First-principles data

tetragonal Ba₄SbTe₂Br(100) slab (space group I4/mmm), 6.9 Å thick film by SCAN → ionization potential 3.46 eV